Computed values

- surface reaction chain-C6(ads) → 2 CCC(ads) on Mo(110), chain-C6: a chain of bare carbon atoms: r2SCAN+rVV10//rev-vdW-DF2 (remark: not checked against measurements) reaction energy (each species adsorbed separately) -0.11 eV
- reaction Al(iPr-amd)I* → Al(iPr-amd)* + I* on Al/Ni-terminated NiAl(110), iPr-amd: N,N'-diisopropylacetamidinate: RPBE//rev-vdW-DF2 (remark: this method puts whole depositions too far uphill; a bond is so stretched that an adsorbate may be little more than its pieces) reaction energy (each species adsorbed separately) -0.20 eV